compound & space group & system & functional & E$_{vac}$ − E$_{CBM}$ [eV] \\
\hline
ordered Si$_{0.5}$Ge$_{0.25}$Sn$_{0.25}$(11$\bar{2}$0) & #160 & 6.1 Å slab, dangling bonds saturated with H & GGA-PBEsol & 3.39 \\